DFT (r2SCAN) predicts that Mg1 N6 Ta2 Ti2 in C2 has a bulk modulus of 227 GPa.